Computed values

Q: What does r²SCAN give for YRhAl11 (C2/m)?
A: The width of the energy range where the principal components of Re ε differ in sign is 0.00 eV and the mean imaginary part of the interband dielectric function from 800 to 2500 nm is 80.

Q: What does r²SCAN give for Mg5CuIn4 (P4/mmm)?
A: The width of the energy range where the principal components of Re ε differ in sign is 0.00 eV and the mean imaginary part of the interband dielectric function from 800 to 2500 nm is 40.

Q: What does r²SCAN give for Ba3Ag11 (Immm)?
A: The width of the energy range where the principal components of Re ε differ in sign is 0.00 eV and the mean imaginary part of the interband dielectric function from 800 to 2500 nm is 35.

Task: estimate the r²SCAN result for YRhZn2 (Cmcm).
Answer: width of the energy range where the principal components of Re ε differ in sign 0.00 eV and mean imaginary part of the interband dielectric function from 800 to 2500 nm 42